Simulation summary

PtBa3O4 (I4/mmm) by PET-OMat-S+D3(BJ) (machine-learned potential) (remark: without LO-TO splitting) -> maximum zone-center phonon frequency (no LO-TO splitting) 610 cm-1
YPd2Sn (Fm-3m) by PET-OMAD-S (machine-learned potential) (remark: without LO-TO splitting) -> maximum zone-center phonon frequency (no LO-TO splitting) 174 cm-1
Ba2ZrTiN4 (P4mm) by LDA (remark: without LO-TO splitting) -> maximum zone-center phonon frequency (no LO-TO splitting) 781 cm-1
MgSrBaP2 (Cmc21) by r²SCAN (remark: without LO-TO splitting) -> maximum zone-center phonon frequency (no LO-TO splitting) 307 cm-1
ZrScSi2P2 (P4mm), on the lattice of ScZrSi2As2 by GGA-PBEsol (remark: without LO-TO splitting) -> maximum zone-center phonon frequency (no LO-TO splitting) 314 cm-1
Mg6SSe2Te3 (Pm), +1.2% biaxial strain in the (100) plane by GGA-PBEsol (remark: without LO-TO splitting) -> maximum zone-center phonon frequency (no LO-TO splitting) 322 cm-1
Al5P2As2Sb (Imm2), at 4 GPa by r²SCAN (remark: without LO-TO splitting) -> maximum zone-center phonon frequency (no LO-TO splitting) 456 cm-1
ZnBe3Se4 (P-43m), at 7.5 GPa by GGA-PBEsol (remark: without LO-TO splitting) -> maximum zone-center phonon frequency (no LO-TO splitting) 608 cm-1
Al2Y (P6/mmm), +2% biaxial strain in the (0001) plane, other dimensions held by HSE (remark: without LO-TO splitting) -> maximum zone-center phonon frequency (no LO-TO splitting) 333 cm-1
GaTiZr2 (P4/mmm) by GGA-PBEsol (remark: without LO-TO splitting) -> maximum zone-center phonon frequency (no LO-TO splitting) 216 cm-1
Be4ZrTi (Immm), -0.5% biaxial strain in the (001) plane by GGA-PBEsol (remark: without LO-TO splitting) -> maximum zone-center phonon frequency (no LO-TO splitting) 635 cm-1
GaAuTe2 (I-42d), +1.2% uniaxial strain along [110] by GGA-PBEsol (remark: without LO-TO splitting) -> maximum zone-center phonon frequency (no LO-TO splitting) 196 cm-1
AlIrRuTa (Pmmm) by SevenNet-l3i5 (machine-learned potential) (remark: without LO-TO splitting) -> maximum zone-center phonon frequency (no LO-TO splitting) 267 cm-1
NbPt4 (I4/m) by HSE (remark: without LO-TO splitting) -> maximum zone-center phonon frequency (no LO-TO splitting) 171 cm-1
Sn4SSe2Te (P2/m) by r²SCAN (remark: without LO-TO splitting) -> maximum zone-center phonon frequency (no LO-TO splitting) 157 cm-1
KAgZn3O4 (Cm), +2.4% biaxial strain in the (010) plane by r²SCAN (remark: without LO-TO splitting) -> maximum zone-center phonon frequency (no LO-TO splitting) 577 cm-1
Pt8Re (I4/mmm) by r²SCAN (remark: without LO-TO splitting) -> maximum zone-center phonon frequency (no LO-TO splitting) 174 cm-1
C3Ge2Si (Imm2) by PET-MAD-S 1.6 (machine-learned potential) (remark: without LO-TO splitting) -> maximum zone-center phonon frequency (no LO-TO splitting) 850 cm-1
Hg3Cd2ZnTe6 (P3m1) by PET-MAD-S 1.6+D3(BJ) (machine-learned potential) (remark: without LO-TO splitting) -> maximum zone-center phonon frequency (no LO-TO splitting) 185 cm-1
Zr2ReRh (P4/mmm), on the lattice of Zr2FeRh by GGA-PBEsol (remark: without LO-TO splitting) -> maximum zone-center phonon frequency (no LO-TO splitting) 287 cm-1
Ga2Ca3Sr (P4mm) by PET-MAD-S 1.6 (machine-learned potential) (remark: without LO-TO splitting) -> maximum zone-center phonon frequency (no LO-TO splitting) 176 cm-1
SnCuLa (P63mc) by PET-MAD-S 1.6 (machine-learned potential) (remark: doubtful: it relaxed to a cell whose proportions differ from the given one's by over 8%; without LO-TO splitting) -> maximum zone-center phonon frequency (no LO-TO splitting) 176 cm-1
AgLaBaS3 (Cmcm), +3% uniaxial strain along [001], other dimensions held by GGA-PBEsol (remark: without LO-TO splitting) -> maximum zone-center phonon frequency (no LO-TO splitting) 262 cm-1
Ga3BNP3 (Amm2) by PET-OMAD-S (machine-learned potential) (remark: without LO-TO splitting) -> maximum zone-center phonon frequency (no LO-TO splitting) 720 cm-1